A neutral Ge vacancy defect (Vac_Ge) in GeSi2O6 (C2) (36-atom supercell, referenced to the pure elements) was studied in MACE-MPA-0 (machine-learned potential), where its formation energy equals 12.41 eV.
In the lab, Zr3N4 (phase not stated) shows a band gap of 2.2 eV (approximate value). Within HSE06@PBE, Zr3N4 (I-43d) is found to have a calculated band gap of 2.73 eV.